Simulation summary

rutile TiO2, (001) film strained 25% of the way to the lattice of RhO2, space group P42/mnm, the ideal rutile cell's axes a ≤ b, single domain at 0 K and fixed strain; LDA (remark: the same calculation in r2SCAN+rVV10 missed its lab check; functionals disagree over twofold along one direction; undoped rutile TiO2 comes out much too soft); average total (electronic + ionic) dielectric constant 205; total (electronic + ionic) out-of-plane dielectric constant 276; static dielectric constant along a 169; static dielectric constant along b 169; c-axis static dielectric constant 276
Ce-substituted Pca2₁ ZrO2, 3.12% of cation sites, stress-free, one quasi-random Zr31CeO64 cell; GGA-PBEsol; average clamped static dielectric constant 27.1; low-frequency dielectric constant along [100], the long axis, at constant strain 23.2; low-frequency dielectric constant along [010], clamped cell 29.5; clamped static relative permittivity along the polar axis c 28.5
anatase TiO2:Lu,Ta (1 Lu and 1 Ta at Ti sites, 8-formula-unit cell), lowest arrangement found, stress-free, space group P-4, the ideal anatase cell's axes a ≤ b, single domain at 0 K and fixed strain; LDA (remark: the same calculation in r2SCAN+rVV10 missed its lab check; a very soft mode makes the permittivity uncertain along one axis; functionals disagree over twofold along one direction; functionals disagree on whether it's polar); average total (electronic + ionic) dielectric constant 168; static dielectric constant along a 241; static dielectric constant along b 241; c-axis static dielectric constant 20.2
SrTiO3 perovskite containing 1 strontium vacancy and 1 oxygen vacancy per 8 formula units, lowest arrangement found, stress-free, space group Amm2, pseudocubic axes a ≤ b ≤ c, single domain at 0 K and fixed strain; LDA (remark: the same calculation in r2SCAN+rVV10 missed its lab check; functionals disagree on whether it's polar; the cell is polar, so this may be a frozen ferroelectric's response; omits the quantum motion that keeps real SrTiO3 non-polar); average total (electronic + ionic) dielectric constant 160; static dielectric constant along a 84.9; static dielectric constant along b 84.9; c-axis static dielectric constant 311